DFT results

crystal & case & theory & remark & result \\
\hline
reaction [TiO(H$_2$O)$_5$]²⁺ + H$_3$PO$_4$ ⇌ [TiO(H$_3$PO$_4$)(H$_2$O)$_4$]²⁺ + H$_2$O in aqueous solution & ligand, in any protonation state: phosphate & DLPNO-CCSD(T)/CBS//B3LYP-D4 plus ωB97M-V/SMD solvation with no outer waters & not checked against measurements, and ωB97M-V/SMD's mean absolute error on binding constants is 8.1 log units & base-10 logarithm of the equilibrium constant at 25 °C -0.7 \\
amorphous Al$_2$O$_3$ surface with an OH density of 7.2 nm⁻² & reaction Hf(OiPr)4 → Hf(OiPr)3* + OiPr* (Hf(OiPr)4 = tetraisopropoxohafnium), A = 2.22 nm² per cell & r²SCAN+rVV10 & not checked against measurements; one patch of a glass that a learned potential made; other bonds change too; the slab has a lower form & reaction energy before product desorption, relative to the separated reactants -2.99 eV \\
transition state for inward diffusion of H at Al$_3$Sc(111) with mixed Al/Sc termination & H coverage 1.1 atoms/nm², between the most stable surface site and the most stable subsurface site up to 2.15 Å deep & rev-vdW-DF2 & - & lower of the two H vibrational frequencies perpendicular to the path (host atoms fixed) 846 1/cm; upper transverse-mode frequency of hydrogen in the rigid-lattice approximation 1230 1/cm \\
P–Hf pair (neutral atoms, isolated) & unrestricted formalism, lowest electronic state obtained & scalar-relativistic r²SCAN & spin-contaminated, so the true ground state's may differ & twice the total spin projection (2S_z) at 1.3 Å 1; twice the total spin projection (2S_z) at 1.4 Å 1; twice the total spin projection (2S_z) at 1.5 Å 1 \\
mixed H/Cl-terminated Si(111), made from the one-H-per-top-Si-atom surface by replacing 2.6 H per nm² with Cl & surface area of 1.15 nm² per cell & r²SCAN+rVV10 & - & total number of ruptured back bonds in the cell 0.0 \\
additional C atom in a-W$_2$N & in one cell, at the most stable site, with nearby atoms W 2.04, W 2.05, W 2.17, W 2.21, W 2.22, W 2.42 Å away & r2SCAN & a learned potential made the glass & C vib. freq. (lowest of 3, fixed host) 498 1/cm; middle of the three C normal-mode frequencies in a rigid host 541 1/cm; wavenumber of the highest of three localised carbon modes in a rigid host 774 1/cm \\
V_O-2H complex in a-InGaZnO$_4$ & - & HSE06 (relaxed in HSE06) & a learned potential made the glass; not checked against measurements & SD across sites of the lowest single-hop E$_a$ (2 M–H → M–H + OH, charge state 0) 0.34 eV; site-to-site variation (standard deviation) of the lowest single-step migration energy, H moving among metals at charge 0 0.46 eV \\
gaseous RuOCl2⁺ & cation of: dichlorooxoruthenium & ωB97M-V//ωB97X-D3(BJ) & - & ground-state multiplicity 2 \\